Calculations on Sb3Se4 (C2/m) with r²SCAN+rVV10 yield a mean interband ε2 from 800 to 2500 nm of 19.
Calculations on Ni3Pt (Pmmm) with r2SCAN yield a mean interband ε2 from 800 to 2500 nm of 40.